When chromium interstitial migration in wurtzite beryllia [No. 186] (path: the lowest for long-range travel within one plane, charge +3) is calculated with DFT-r2SCAN (remark: a rival form or path lies close; the supercell may bias an open shell's anisotropy; not checked against measurements), the migration barrier at a hydrostatic volumetric strain of -1.5% is 2.116 eV, the migration barrier at a hydrostatic volumetric strain of +1.5% is 2.142 eV, the activation energy for migration under -2% biaxial strain in the (001) plane is 2.053 eV, the activation energy for migration under +2% biaxial strain in the (001) plane is 2.151 eV, the activation energy for migration in the most favorable orientation, uniaxially stressed along [100] to -1% strain is 2.095 eV and the activation energy for migration in the most favorable orientation, uniaxially stressed along [100] to +1% strain is 2.100 eV.
When an O atom (neighbours Ga at 1.82 Å (which has 3 O), Ga at 1.88 Å (4 O), Ga at 2.19 Å (5 O); 2.92 Å from the defect) at an O vacancy (charge +1; the missing O was bonded to 3 Ga; nearest metals Ga at 1.6 Å, Ga at 1.8 Å, Ga at 2.1 Å, In at 3.1 Å and Ga at 3.6 Å) in amorphous In-Ga oxide (In:Ga = 1:2) is calculated with LAK on r²SCAN geometries (remark: a learned potential made the glass; it may ionize in a larger cell; this form is never the stable one in HSE06), the l = 0 component of the spin population in the atom's PAW augmentation sphere is 0.006 electrons and the p component of the local spin magnetization in the PAW sphere is 0.052 electrons.
When the reaction N-SiH3* + N2H4 → N-SiH2(NHNH2)* + H2 (co-reactant's ligand exchange; following N-H* + SiH3(NiPr2) → N-SiH3* + HNiPr2; the grafted Si is bonded to one NH of the surface) on NH₂/NH-terminated β-Si₃N₄(0001) (6.0 and 6.0 nm⁻², respectively) (A_cell = 1.50 nm²) is calculated with HSE06-D3(BJ)//r²SCAN+rVV10 (remark: not checked against measurements), the pre-reaction adsorption energy (negative = energetically favorable) is -0.44 eV, the overall reaction energy ΔE (isolated reactants → isolated products) is -0.36 eV, the overall reaction energy at the most favourable site found (isolated reactants → isolated products) is -0.54 eV, the reaction energy ΔE from non-interacting reactants to adsorbed products, desorption not included is -0.44 eV and the desorption energy E_des of the gaseous product is 0.08 eV.
When oxygen in an interstitial position in niobium diboride (NbB₂) [No. 191] (p(H₂O) = p(H₂) = 1 bar, assuming no compound formation) is calculated with r²SCAN+rVV10 on rescaled r²SCAN geometries (remark: not checked against measurements; the real crystal is probably full of vacancies, unlike this ideal one), the common logarithm of the equilibrium O-to-host atom ratio in solid solution at 100 °C is -55.3, the common logarithm of the equilibrium O-to-host atom ratio in solid solution at 400 °C is -31.6 and the common logarithm of the equilibrium O-to-host atom ratio in solid solution at 800 °C is -20.5.